First-principles data

Calculations on HfZrZnN (C2/m) (2 + 2 superlattice) with DFT-r2SCAN yield a mean nearest-neighbour (NN) distance of zirconium for a coordination number of 2 of 2.248 Å and a mean nearest-neighbour (NN) distance of hafnium for a coordination number of 2 of 2.219 Å.